Formula, Case, Theory, Remark, Result
"CoSi2 thermal ALD with alternating Co(CO)3(NO) and SiH2Cl2 pulses, Co(CO)3(NO) first, on CoSi2(110) with mixed Co–Si termination", "doses: 10 Pa for 2 s then 100 Pa for 10 s, with 5 s purges", a mean-field microkinetic model on RPBE//rev-vdW-DF2 (worse than guessing on published processes), "this model missed its lab check; the model has no sink for the precursor's carbon, so any that stays limits growth; some by-products' volatility is assumed; saturation is unsure, as dense layers rebuild the surface; no growth of CoSi2, with solid Si3N4 favoured; that may be false, as this functional puts deposition too far uphill", net Co growth per cycle (100 °C) 0.00 atoms/nm²; net Si growth per cycle (100 °C) 0.00 atoms/nm²; net Co growth per cycle (200 °C) 0.00 atoms/nm²; net Si growth per cycle (200 °C) 0.00 atoms/nm²; net Co growth per cycle (300 °C) 0.019 atoms/nm²; net Si growth per cycle (300 °C) 0.019 atoms/nm²
"thermal ALD of Co on Co(0001) from Co(acac)2, then AlH3(N(CH3)3)", "doses: 10 Pa for 2 s then 100 Pa for 10 s, with 5 s purges, acac: acetylacetonate", a mean-field microkinetic model on r2SCAN+rVV10//rev-vdW-DF2 (worse than guessing on published processes), "this model missed its lab check; the model has no sink for the precursor's carbon, so any that stays limits growth; the precursor may be bound too weakly, as this method favours another spin; saturation is unsure, as dense layers rebuild the surface; the cycles deposit an excess of the co-reactant's metal, off the film's composition, with solid C favoured; the co-reactant alone keeps depositing its own metal", net Co growth per cycle (400 °C) 0.48 atoms/nm²